W2Fe3Co intermetallic (space group P63/mmc, #194)
functional: PBEsol
max. atomic moment: 1.10 Bohr magnetons
volume magnetization μ_0M: 0.51 T
magnitude of the spin polarization at the Fermi level: 23 %
ferromagnetic stabilization energy relative to the lowest competing magnetic order: 16 meV per magnetic atom

barium vanadium tungsten oxide (Ba2VWO6) (space group P4/mmm, #123)
functional: r²SCAN+U
max. atomic moment: 1.48 Bohr magnetons
volume magnetization μ_0M: 0.00 T
ferromagnetic stabilization energy relative to the lowest competing magnetic order: -121 meV per magnetic atom

Li2Co2(SO4)3 (space group C2)
functional: r²SCAN+U
max. atomic moment: 2.55 Bohr magnetons
volume magnetization μ_0M: 0.00 T
ferromagnetic stabilization energy relative to the lowest competing magnetic order: -1 meV per magnetic atom

strontium tantalum molybdenum oxide (Sr2TaMoO6) (space group I4/m, #87)
functional: r²SCAN
max. atomic moment: 1.48 Bohr magnetons
volume magnetization μ_0M: 0.00 T
ferromagnetic stabilization energy relative to the lowest competing magnetic order: -115 meV per magnetic atom

Eu2AlF7 (space group P-1)
functional: PBE
max. atomic moment: 6.73 Bohr magnetons
volume magnetization μ_0M: 1.10 T
ferromagnetic stabilization energy relative to the lowest competing magnetic order: 0.0 meV per magnetic atom

lithium manganese oxide (LiMn3O6) (space group P21/m, #11)
functional: r²SCAN+U
max. atomic moment: 3.21 Bohr magnetons
volume magnetization μ_0M: 0.48 T
ferromagnetic stabilization energy relative to the lowest competing magnetic order: -7 meV per magnetic atom

vanadium molybdenum fluoride (VMoF6) (space group R-3, #148)
functional: r²SCAN+U
max. atomic moment: 1.76 Bohr magnetons
volume magnetization μ_0M: 0.55 T
ferromagnetic stabilization energy relative to the lowest competing magnetic order: 2.7 meV per magnetic atom

CrF3 (space group P6322)
functional: r²SCAN+U
max. atomic moment: 2.40 Bohr magnetons
volume magnetization μ_0M: 0.00 T
ferromagnetic stabilization energy relative to the lowest competing magnetic order: -15 meV per magnetic atom
measured: CrF3 (R-3c): ordered moment = 3 μB (for Cr, 4.2 K)

iron monoantimonide (space group P63/mmc, #194)
functional: PBE
max. atomic moment: 1.70 Bohr magnetons
volume magnetization μ_0M: 0.00 T
magnitude of the spin polarization at the Fermi level: 0.0 %
ferromagnetic stabilization energy relative to the lowest competing magnetic order: -52 meV per magnetic atom

GdB9 (space group P-3m1)
functional: r²SCAN
max. atomic moment: 6.97 Bohr magnetons
volume magnetization μ_0M: 0.78 T
magnitude of the spin polarization at the Fermi level: 29 %
ferromagnetic stabilization energy relative to the lowest competing magnetic order: 0.0 meV per magnetic atom

Ra2NiPoO6 (space group R-3m)
functional: r²SCAN+U
max. atomic moment: 1.64 Bohr magnetons
volume magnetization μ_0M: 0.00 T
ferromagnetic stabilization energy relative to the lowest competing magnetic order: -42.2 meV per magnetic atom

Co(OH)F (space group Pmn21)
functional: r²SCAN+U+rVV10
max. atomic moment: 2.61 Bohr magnetons
volume magnetization μ_0M: 0.00 T
ferromagnetic stabilization energy relative to the lowest competing magnetic order: -15 meV per magnetic atom

lithium yttrium cobalt nitride (LiYCoN2) (space group P21/c, #14)
functional: r²SCAN
max. atomic moment: 2.02 Bohr magnetons
volume magnetization μ_0M: 0.00 T
ferromagnetic stabilization energy relative to the lowest competing magnetic order: -120 meV per magnetic atom

LiMnVI6 (space group P312)
functional: r²SCAN+U+rVV10
remark: the magnetic order is undecided
max. atomic moment: 4.60 Bohr magnetons
volume magnetization μ_0M: 0.28 T
ferromagnetic stabilization energy relative to the lowest competing magnetic order: 0.0 meV per magnetic atom

sodium cobalt(II) phosphate (space group Aem2, #39)
functional: PBE
max. atomic moment: 2.32 Bohr magnetons
volume magnetization μ_0M: 0.00 T
ferromagnetic stabilization energy relative to the lowest competing magnetic order: -19 meV per magnetic atom

copper iron oxide (Cu2FeO4) (space group I41/amd, #141)
functional: r²SCAN
max. atomic moment: 3.43 Bohr magnetons
volume magnetization μ_0M: 0.33 T
magnitude of the spin polarization at the Fermi level: 100 %
ferromagnetic stabilization energy relative to the lowest competing magnetic order: 124 meV per magnetic atom